First-principles data

Task: estimate the r²SCAN with HSE06 band edges + a polaron self-interaction correction result for the point defect Au(Zn) in cubic Zn4SeS3 [P-43m, #215] (atomically ordered alloy, growth limit most favourable to defect formation, gold and zinc chemical potentials of -0.26 and -1.7 eV, respectively, measured from the elements) (remark: not checked against measurements).
Answer: formation energy (charge 0, Fermi level at VBM) 1.44 eV

Task: estimate the r²SCAN+rVV10 with HSE06 band edges result for the point defect Nb(Sb) in rhombohedral Sb2Te3 (at the chemical-potential limit giving the lowest formation energy, Δμ(Nb) = -1.31 eV, Δμ(Sb) = -0.07 eV (elemental references)) (remark: an unsure finite-size correction; a lower state may be missing; the defect may not keep this charge in a larger cell; not checked against measurements).
Answer: formation energy (charge -2, Fermi level at VBM) 2.48 eV